Simulation summary

According to r²SCAN, Se substituting for Ge in alpha-PbO2-type GeO2 (Pbcn) (1 in 8) has an a of 4.369 Å, a unit-cell edge length b of 5.363 Å, a unit-cell edge length c of 4.843 Å, a mean dopant–neighbour distance over the 6 closest atoms of 2.003 Å and a ΔV/V (per-atom volumes) of 3.606 %.